First-principles data

the reaction NiHCl* → NiCl* + H* on Ni(111) was studied in optB88-vdW//rev-vdW-DF2 (remark: the same calculation in rev-vdW-DF2 missed its lab check), where its reaction barrier measured from the adsorbed reactant equals 0.26 eV.